- amorphous indium-gallium oxide (2:1 In:Ga), O atom (bonded to 2 In and 2 Ga; 3.49 Å from the defect) at an O vacancy holding one H (charge +1; as H on metal; the missing O was bonded to 1 In and 2 Ga; nearest metals Ga at 1.8 Å, Ga at 2.0 Å, In at 2.6 Å, In at 3.3 Å and In at 3.3 Å): r2SCAN (remark: such values missed their lab check; a learned potential made the glass) ¹⁷O quadrupolar coupling constant C_Q 2.12 MHz, asymmetry η<sub>Q</sub> of the quadrupole coupling tensor 0.64